Simulation summary

Task: estimate the MACE-MPA-0 (machine-learned potential) result for the point defect Cl$_{S}$ (next to 3 Cd and 1 Mn) in Cd$_2$MnS$_3$ (space group P3m1, trigonal) (1/12 substitution) (remark: not the ground state).
Answer: substitution energy -0.23 eV

Task: estimate the PET-OMat-S (machine-learned potential) result for the point defect Si$_{Al}$ (site 2 of 2) in Li$_9$Al$_4$ (space group P$\bar{1}$, triclinic) (1/8 substitution).
Answer: substitution energy -0.29 eV

Q: What does LDA give for the point defect W$_{Nb}$ in ZrNbC$_2$ (space group R$\bar{3}$m, rhombohedral) (1/7 substitution) (remark: doubtful: it includes the strain energy of another functional's geometry)?
A: The substitution energy is 1.23 eV.

Task: estimate the r²SCAN result for the point defect Br$_{S}$ (3-fold site) in a sheet of Bi$_2$S$_3$ (1/18 substitution) (remark: doubtful).
Answer: substitution energy 0.09 eV

Task: estimate the PET-OMat-S (machine-learned potential) result for the point defect Sb$_{Se}$ in Ta$_3$NbS$_7$Se (space group P3m1, trigonal) (1/4 substitution) (remark: doubtful: it includes the strain energy of another functional's geometry).
Answer: substitution energy 1.84 eV

Task: estimate the rev-vdW-DF2 result for Bi_Te (site 2 of 2) in ordered WS₀.₅Se₀.₅Te (space group P3m1, no. 156) (sublattice concentration 1/8).
Answer: substitution energy 1.28 eV

Task: estimate the PET-OMat-S (machine-learned potential) result for the point defect Fe$_{Pt}$ in Mg$_3$Pt$_2$Al (space group Fd$\bar{3}$m, cubic) (1/8 substitution).
Answer: substitution energy 2.51 eV

Task: estimate the MACE-MPA-0 (machine-learned potential) result for the point defect W$_{Mo}$ (site 1 of 2) in MoN (space group P6$_3$/mmc, hexagonal) (1/16 substitution).
Answer: substitution energy 0.30 eV

Q: What does rev-vdW-DF2 give for the point defect Bi$_{W}$ in TiW$_2$CN$_2$ (space group P$\bar{6}$m2, hexagonal) (1/8 substitution) (remark: doubtful: it includes the strain energy of another functional's geometry)?
A: The substitution energy is 7.92 eV.

Task: estimate the GGA-PBE result for the point defect In$_{Si}$ (site 1 of 4) in GeSi$_2$N$_4$ (space group Pm, monoclinic) (1/8 substitution) (remark: doubtful: it includes the strain energy of another functional's geometry).
Answer: substitution energy 6.03 eV

Task: estimate the rev-vdW-DF2 result for the point defect In$_{W}$ in NbWS$_2$Te$_2$ (space group P$\bar{6}$m2, hexagonal) (1/4 substitution).
Answer: substitution energy 3.29 eV

Task: estimate the optB88-vdW result for I substituting for Te in WTiSe2Te2 (space group P-6m2) (1 in 8) (remark: doubtful: it includes the strain energy of another functional's geometry).
Answer: substitution energy -0.01 eV

Task: estimate the GGA-PBEsol result for the point defect Sb$_{Sn}$ in CdSnO$_3$ (space group R32, rhombohedral) (1/6 substitution).
Answer: substitution energy 0.96 eV

Q: What does vdW-DF-C09 give for the point defect Al$_{Si}$ (site 3 of 4) in SiGe (space group P1, triclinic) (1/16 substitution) (remark: doubtful: it includes the strain energy of another functional's geometry)?
A: The substitution energy is 0.57 eV.

Q: What does WC give for the point defect W$_{V}$ in rutile VO$_2$ (space group P4$_2$/mnm, tetragonal) (+1.6% biaxial strain in the (001) plane, 1/8 doping) (remark: doubtful: it includes the strain energy of another functional's geometry)?
A: The substitution energy is 0.88 eV.

Task: estimate the PBE+D3(BJ) result for the point defect I$_{S}$ (site 2 of 2) in TaS$_2$ (space group R$\bar{3}$m, rhombohedral) (1/16 substitution).
Answer: substitution energy 1.07 eV

Task: estimate the PBE+D3(BJ) result for P substituting for S in Mo2SSeTe2 (space group P3m1) (1 in 4).
Answer: substitution energy 1.22 eV

Task: estimate the WC result for the point defect In$_{Ge}$ in Si$_7$Ge (space group Cm, monoclinic) (1/4 substitution) (remark: doubtful: it includes the strain energy of another functional's geometry).
Answer: substitution energy 1.16 eV

Task: estimate the rev-vdW-DF2 result for the point defect P$_{Se}$ (next to 2 Ge and 1 Sn) in SnGeSe$_4$ (space group P2/m, monoclinic) (1/16 substitution).
Answer: substitution energy 1.32 eV

Task: estimate the GGA-PBEsol result for the point defect Sb$_{Ge}$ in GeSi$_3$C$_3$Sn (space group P3m1, trigonal) (1/4 substitution).
Answer: substitution energy 1.07 eV

Task: estimate the GGA-PBE result for the point defect Ta$_{Sn}$ (site 2 of 3) in SnSiC$_2$ (space group P3m1, trigonal) (1/9 substitution).
Answer: substitution energy -0.37 eV

Q: What does PET-OMat-S (machine-learned potential) give for the point defect Nb$_{Ti}$ in Ta$_3$TiC$_4$ (space group Pm$\bar{3}$m, cubic) (1/4 substitution)?
A: The substitution energy is 0.99 eV.

Q: What does PET-OMat-S (machine-learned potential) give for the point defect Pb$_{Bi}$ (site 2 of 2) in a sheet of Bi$_2$InSbS$_2$Te$_4$ (1/4 substitution)?
A: The substitution energy is 0.05 eV.

Task: estimate the rev-vdW-DF2 result for the point defect I$_{Se}$ (site 2 of 2) in As$_4$SeS (space group P3m1, trigonal) (1/6 substitution).
Answer: substitution energy -0.61 eV

Q: What does PET-OMat-S+D3(BJ) (machine-learned potential) give for the point defect W$_{Mo}$ in 2H-MoS$_2$ (space group P6$_3$/mmc, hexagonal) (+1.5% biaxial strain in the (0001) plane, 1/8 doping)?
A: The substitution energy is 0.18 eV.

Task: estimate the WC result for Ga substituting for Si in Si2N2O (space group Cmc21) (1 in 12) (remark: doubtful: it includes the strain energy of another functional's geometry).
Answer: substitution energy 4.09 eV

Task: estimate the r²SCAN+rVV10 result for Ge substituting for P (4-fold site) in γ-P3N5 (space group Imm2) (1 in 12) (remark: doubtful: it includes the strain energy of another functional's geometry).
Answer: substitution energy 4.05 eV

Q: What does PET-OMAD-S (machine-learned potential) give for the point defect Bi$_{Ti}$ in ZrTi$_2$N$_3$ (space group C2/m, monoclinic) (1/10 substitution)?
A: The substitution energy is 7.64 eV.

Task: estimate the r²SCAN result for Pd substituting for Co in Mo3CoB3 (space group Cmcm) (1 in 6).
Answer: substitution energy 1.19 eV

Task: estimate the PET-OMat-S (machine-learned potential) result for In substituting for Hf (4-fold site) in Hf3N4 (space group I41/amd) (1 in 12).
Answer: substitution energy 5.05 eV

Task: estimate the PET-OMat-S+D3(BJ) (machine-learned potential) result for the point defect Nb$_{Zr}$ in ZrTiS$_4$ (space group P$\bar{3}$m1, trigonal) (1/4 substitution).
Answer: substitution energy 1.56 eV

Q: What does LDA give for the point defect Sn$_{Al}$ in In$_2$GaAlP$_4$ (space group P3m1, trigonal) (1/4 substitution) (remark: doubtful: it includes the strain energy of another functional's geometry)?
A: The substitution energy is 1.68 eV.